Calculated properties

1. delafossite PdCoO2, +1.2% [11-20]/[1-100] shear strain: PBEsol+DMFT largest lasting moment of a d shell in the paramagnet 0.049 μB, largest instantaneous moment of a d shell 1.030 μB, mass enhancement of the quasiparticles 1.220
2. Co1 Ni1 Si2 Zr1 (I-4m2, tetragonal), uniaxially strained by -1% along [001]: PBEsol+DMFT largest lasting moment of a d shell in the paramagnet 0.383 μB, largest instantaneous moment of a d shell 1.376 μB, mass enhancement of the quasiparticles 1.464